silanol-terminated SiO2(101) in the α-cristobalite structure, αOH = 4.9 OH/nm² (single silanols only), reaction O-Si(nPr)(OMe)2* + H2O → O-Si(OH)(OMe)2* + C3H8 (co-reactant's ligand exchange; following O-H* + Si(nPr)(OMe)3 → O-Si(nPr)(OMe)2* + MeOH; the grafted Si is bonded to one O of the surface), 1.63 nm² supercell by ωB97M-V//r2SCAN+rVV10 (remark: r2SCAN+rVV10 missed its lab check on barriers; a higher saddle may lie on the way) -> Ea (relative to the adsorbed state) 2.48 eV, saddle-point energy relative to the separated reactants 1.92 eV, reverse reaction barrier relative to the adsorbed product state 3.24 eV